{"compound": "TaWMo2N4", "space_group": "P-3m1", "system": "neutral H interstitial, 32-atom cell", "method": "PBEsol", "density of states within about 0.4 eV of the Fermi level [states/eV per atom]": 0.352}
{"compound": "intermetallic MnIr5Sn6", "space_group": "P-62m, no. 189", "system": "two dopants in close proximity", "method": "PBEsol", "density of states within about 0.4 eV of the Fermi level [states/eV per atom]": 0.558, "spin polarisation near the Fermi level [%]": -18.21, "net spin moment of the cell [μB]": 5.704, "largest spin moment on one atom [μB]": 3.153, "interaction energy of the pair (negative for attraction) [eV]": 0.298}
{"compound": "indium sulfide (In3S4)", "space_group": "I41/amd, no. 141", "system": "point defect Fe_{In} (4-fold site), sublattice concentration 1/12", "method": "r2SCAN+rVV10", "density of states within about 0.4 eV of the Fermi level [states/eV per atom]": 0.267, "spin polarisation near the Fermi level [%]": -22.42, "net spin moment of the cell [μB]": 2.86, "largest spin moment on one atom [μB]": 2.994}
{"compound": "lanthanum yttrium selenide (La4YSe5)", "space_group": "I4/mmm, no. 139", "system": "point defect Cl_{Se} (next to 6 La), sublattice concentration 1/25", "method": "mBEEF", "density of states within about 0.4 eV of the Fermi level [states/eV per atom]": 0.598}
{"compound": "NbCo6Al5", "space_group": "Cmmm", "system": "neutral Nb-on-Al antisite (site 3 of 3), 36-atom cell", "method": "SOGGA", "density of states within about 0.4 eV of the Fermi level [states/eV per atom]": 0.572, "spin polarisation near the Fermi level [%]": 25.17, "net spin moment of the cell [μB]": 7.745, "largest spin moment on one atom [μB]": 0.506}
{"compound": "In1 S4 Se4 Ta4", "space_group": "F-43m, no. 216", "method": "PBEsol", "density of states within about 0.4 eV of the Fermi level [states/eV per atom]": 0.546}
{"compound": "Sc3RuCoAlGa3", "space_group": "P-6", "method": "LDA", "density of states within about 0.4 eV of the Fermi level [states/eV per atom]": 0.596}
{"compound": "intermetallic PtPdCuSn", "space_group": "I-4m2, no. 119", "system": "point defect Ga_{Pt}, sublattice concentration 1/8", "method": "PBEsol", "density of states within about 0.4 eV of the Fermi level [states/eV per atom]": 0.384}
{"compound": "L12 AuCu3", "system": "point defect Pd_{Au}, sublattice concentration 1/8", "method": "PBEsol", "density of states within about 0.4 eV of the Fermi level [states/eV per atom]": 0.281}
{"compound": "Ge2 Sb1 Zr5", "space_group": "Fmmm, no. 69", "method": "LDA", "density of states within about 0.4 eV of the Fermi level [states/eV per atom]": 0.905}
{"compound": "strontium copper oxide (SrCu2O3)", "space_group": "Cmmm, no. 65", "system": "point defect Bi_{Sr}, sublattice concentration 1/6", "method": "LDA", "density of states within about 0.4 eV of the Fermi level [states/eV per atom]": 0.318}
{"compound": "CaIn2Bi", "space_group": "P4/mmm", "system": "neutral In-on-Bi antisite, 32-atom cell", "method": "PBEsol", "density of states within about 0.4 eV of the Fermi level [states/eV per atom]": 0.452}
{"compound": "CoNiCu2", "space_group": "P3m1", "system": "neutral Cu vacancy (next to 3 Co and 9 Cu), 36-atom cell", "method": "r2SCAN+rVV10", "density of states within about 0.4 eV of the Fermi level [states/eV per atom]": 0.709, "spin polarisation near the Fermi level [%]": -58.94, "net spin moment of the cell [μB]": 23.04, "largest spin moment on one atom [μB]": 2.004}
{"compound": "Mn2Ni3Si", "space_group": "P63/mmc", "system": "Zn substituting for Si, 1 in 6", "method": "r2SCAN", "density of states within about 0.4 eV of the Fermi level [states/eV per atom]": 0.481, "spin polarisation near the Fermi level [%]": -14.47, "net spin moment of the cell [μB]": 53.03, "largest spin moment on one atom [μB]": 3.979}
{"compound": "yttrium bismuth telluride (Y4BiTe3)", "space_group": "Cmmm, no. 65", "method": "LDA (VWN)", "density of states within about 0.4 eV of the Fermi level [states/eV per atom]": 0.537}
{"compound": "Se5 Ta1 Te3 W3", "space_group": "P3m1, no. 156", "method": "HSE12s", "density of states within about 0.4 eV of the Fermi level [states/eV per atom]": 0.196}
{"compound": "intermetallic Pt5GaBi", "space_group": "P4/mmm, no. 123", "system": "point defect Ag_{Bi}, sublattice concentration 1/4", "method": "N12", "density of states within about 0.4 eV of the Fermi level [states/eV per atom]": 0.550}
{"compound": "intermetallic Fe4CoNiSn6", "space_group": "Immm, no. 71", "method": "PBEsol", "density of states within about 0.4 eV of the Fermi level [states/eV per atom]": 0.769, "spin polarisation near the Fermi level [%]": -32.69, "shear modulus (Hill average) [GPa]": 70.74, "Young's modulus (Hill average) [GPa]": 180.6, "highest zone-centre vibration of the computed cell [cm⁻¹]": 272.0, "largest spin moment on one atom [μB]": 1.393}
{"compound": "intermetallic TiCu2Ni3", "space_group": "Imm2, no. 44", "method": "r2SCAN+rVV10", "density of states within about 0.4 eV of the Fermi level [states/eV per atom]": 0.694, "energy of mixing from TiCu5 and TiNi5 in the F-43m structure [meV/atom]": 6.267}
{"compound": "intermetallic LaRh3Ga2", "space_group": "P6/mmm, no. 191", "system": "point defect C_{i}[0], periodic cell with 36 atoms", "method": "HSE06", "density of states within about 0.4 eV of the Fermi level [states/eV per atom]": 0.346}
{"compound": "Ca2Ni3AlSi4", "space_group": "P-4m2", "system": "Tl substituting for Al, 1 in 4", "method": "HSE06", "density of states within about 0.4 eV of the Fermi level [states/eV per atom]": 0.300}
{"compound": "intermetallic MgCd2Y4Ag", "space_group": "I4mm, no. 107", "method": "r2SCAN", "density of states within about 0.4 eV of the Fermi level [states/eV per atom]": 0.786, "energy of mixing from Mg3Y4Ag and Cd3Y4Ag in the P4/mmm structure [meV/atom]": 0.148}
{"compound": "Zr2Ti3NbN6", "space_group": "Pm", "system": "neutral Zr-on-Ti antisite (site 1 of 3), 24-atom cell", "method": "PBEsol", "density of states within about 0.4 eV of the Fermi level [states/eV per atom]": 0.366}
{"compound": "intermetallic YbAgIn2", "space_group": "Cmcm, no. 63", "method": "AM05", "density of states within about 0.4 eV of the Fermi level [states/eV per atom]": 0.353}
{"compound": "L10 AuCu", "method": "r2SCAN+SOC", "density of states within about 0.4 eV of the Fermi level [states/eV per atom]": 0.273}
{"compound": "intermetallic Sc2MoCr", "space_group": "P4mm, no. 99", "system": "point defect V_{Mo}[0], periodic cell with 32 atoms", "method": "LDA", "density of states within about 0.4 eV of the Fermi level [states/eV per atom]": 1.178}
{"compound": "intermetallic TiCuAl6", "space_group": "Cmmm, no. 65", "system": "point defect Cu_{Ti}[0], periodic cell with 32 atoms", "method": "r2SCAN", "density of states within about 0.4 eV of the Fermi level [states/eV per atom]": 0.367}
{"compound": "tantalum tin sulfide (TaSn3S8)", "space_group": "P2/m, no. 10", "method": "HSE12s", "density of states within about 0.4 eV of the Fermi level [states/eV per atom]": 0.149}
{"compound": "intermetallic Fe5Pt4", "space_group": "I4/mmm, no. 139", "method": "MS-B86bl", "density of states within about 0.4 eV of the Fermi level [states/eV per atom]": 0.812, "spin polarisation near the Fermi level [%]": -47.61, "largest spin moment on one atom [μB]": 2.982}
{"compound": "Lu5 S4 Sc1 Se4", "space_group": "P1, no. 1", "method": "PBEsol", "density of states within about 0.4 eV of the Fermi level [states/eV per atom]": 0.245, "energy of mixing from Sc3Se2S2 and Lu3Se2S2 in the C2/m structure [meV/atom]": 1.234}
{"compound": "tantalum tungsten nitride (TaW3N4)", "space_group": "Pmm2, no. 25", "system": "point defect H_{i}[0], periodic cell with 32 atoms", "method": "BEEF-vdW", "density of states within about 0.4 eV of the Fermi level [states/eV per atom]": 0.417}
{"compound": "ZrTe3", "space_group": "P21/m", "system": "Hf substituting for Zr, 1 in 8", "method": "HISS", "remark": "doubtful", "density of states within about 0.4 eV of the Fermi level [states/eV per atom]": 0.192}